crystal, system, theory, remark, result
unsupported 6-cation-layer HfO2 (001) slab cleaved from the antipolar Pbca phase, "indexed to lattice parameters 10.0, 5.2 and 5.0 Å, clean slab, each 52 Å² surface cell containing 1 O vacancy and 2 La on outermost-layer Hf sites", PBEsol on r2SCAN+rVV10 geometries, not checked against measurements, La solution energy with hexagonal La2O3 as reactant and monoclinic HfO2 as product -0.548 eV per La; change in vacuum-level offset upon doping (face nearer the dopants minus far face) -2.24 eV
"Ga-O bond-breaking step in the aqueous HF etching of In, Ga, Zn or Sn oxide (e.g. IGZO or ITO, modeled by the Ga(OH)2(H2O)-OZn(OH)(H2O)2 cluster)", "3 additional explicit waters, etchant concentration 1 mol/L, via initial coordination of the entering group to the metal", LC-ωPBE-D3(BJ)/SMD//B3LYP-D4, "this method missed its lab check; the metal has fewer neighbors than in many solids, so may react far more easily than its film; the metal may hold too few waters; ωB97M-V's barriers on metals are below measured ones; forms with a further bridge, which can be much lower, were left out", "Δ‡G at 25 °C (greatest increase from the reactants or any preceding local minimum) 39.2 kJ mol⁻¹; log₁₀(k_TST/s⁻¹) per bond (25 °C, [etchant] = 1 M) 5.9"
"beryllium and zirconium co-doped AlN, rocksalt phase, at 4.17% and 4.17% of the cation sites, respectively", "unstressed, disorder represented by a single Al44Be2Zr2N48 quasirandom cell", DFT (LDA), the same calculation in r2SCAN+rVV10 missed its lab check, energy relative to the wurtzite phase 199.0 meV per formula unit
SiH2Cl2 on GaN(0001) whose topmost Ga atoms carry H at 75% occupancy, "molecular adsorption, coverage 0.95 nm⁻²", r2SCAN+rVV10, "the slab has an unscreened polarization field; at best metastable, as a reacted form is lower in r2SCAN+rVV10; a bond of the surface opens", sum of the net atomic Bader charges over the adsorbate 0.07 e; vacuum-level change caused by the adsorbate -0.77 eV
perovskite SrZrO3 with 1 Mg for Zr and 1 O vacancy in 8 formula units, "lowest arrangement found, stress-free, space group P1, pseudocubic axes a ≤ b ≤ c", r2SCAN+rVV10, not checked against measurements, lattice constant a 4.085 Å; lattice parameter b 4.087 Å; c-axis length 4.093 Å; Vf.u. 68.33 Å³; average cation–anion–cation bond angle between linked octahedra 156.6 deg; maximum deviation from 90° of the angles between lattice vectors 0.2 deg
2H-AlN, "defect pair of titanium replacing aluminum and silicon replacing aluminum, q = -1, point group C1", DFT-r2SCAN, -, d_min(Si–N) at the defect 1.681 Å; net μ_spin 3 Bohr magnetons
Ta_W substitutional defect in amorphous Ni55W45, site average, RPBE on r2SCAN geometries, the same calculation in r2SCAN missed its lab check; a learned potential made the glass; only 1 site gave a value; sites were chosen for an easy hop of the host's atom, "vacancy-mechanism activation energy referenced to W self-diffusion, ΔEm − Eb with Eb positive for attraction -0.38 eV"
a-InGaZnO (In:Ga:Zn = 2:3:1), "O atom (bonded to 3 Ga; 2.75 Å from the defect) at interstitial H (charge -1; as H on metal; nearest metals Ga at 1.5 Å, Ga at 2.4 Å, Ga at 2.8 Å, Ga at 3.1 Å and Ga at 3.3 Å)", DFT-r2SCAN, "not checked against measurements; a learned potential made the glass; usually not the lowest form at this charge; includes a lasting rearrangement of the glass; without the cell's charged background, about 0.2 eV higher per unit of positive charge; with the core hole its sign may differ", "ΔEB(O 1s, initial state) with respect to the pristine-film O average -1.03 eV; initial-state O 1s core-level shift (CLS) from the same atom's binding energy in the pristine structure -0.12 eV"
clean (001)-oriented monoclinic HfO2 surface, "surface O atom (bonded to 2 Hf, and to Hf of the adsorbate; level with the adsorbate-free surface's top heavy atom; one of 2 alike) beside intact adsorbed Hf(NMe2)4, adsorption density 0.95 nm⁻²", HSE06 ΔSCF on r2SCAN+rVV10 geometries, "its lab check passed, but had no case like this; the surface is metastable, as it has a lower form; partly dissociated, with a bond stretched by over 18%; includes a rearrangement of the slab", binding energy Eb of the oxygen 1s level with respect to the vacuum level of the surface without adsorbates (calibrated to one measured line) 535.60 eV; ΔEB(O 1s) relative to the substrate line -0.45 eV
Si-N cleavage reaction in the SiN_x wet etch by aqueous HF (model cluster SiF3-N(SiH3)2), "6 additional explicit water molecules, 1 M etchant, associative pathway, not the lowest path found", LC-ωPBE-D3(BJ)/SMD//B3LYP-D4, "this method missed its lab check; rough, as a constrained structure stands in for a saddle; ωB97M-V's Si-N barriers are far below those from measured etch rates", Δ‡G at 25 °C (greatest increase from the reactants or any preceding local minimum) 34.2 kJ mol⁻¹
"hydroxylated wurtzite ZnO(0001), with 5.6 bridging OH per nm²", "N atom (bonded to 2 C and Hf, and to Zn of the surface) of intact adsorbed HfCp(NMe2)3, coverage 0.92 per nm²", HSE06 ΔSCF on r2SCAN+rVV10 geometries, "not checked against measurements; the slab has an unscreened polarization field; partly dissociated, with a bond stretched by over 18%; a bond of the surface opens", "N 1s binding-energy shift relative to gas-phase HfCp(NMe2)3 (N bonded to 2 C and Hf), averaged over 3 atoms of this kind -1.91 eV"
"reaction Sn(OH)3-OSn(OH)3 + HO2⁻ (aq, Sn-O cleavage, anion O-O bond kept, SnO2 cluster model)", "3 additional explicit waters, etchant concentration 1 mol/L, via initial coordination of the entering group to the metal", LC-ωPBE-D3(BJ)/SMD//B3LYP-D4, "this method missed its lab check; the change with temperature is unreliable; rough, as its top isn't a saddle; the metal has fewer neighbors than in many solids, so may react far more easily than its film; the metal may hold too few waters; ωB97M-V's barriers on metals are below measured ones; forms with a further bridge, which can be much lower, were left out", "log₁₀(k_TST/s⁻¹) per bond (80 °C, [etchant] = 1 M) 6.1"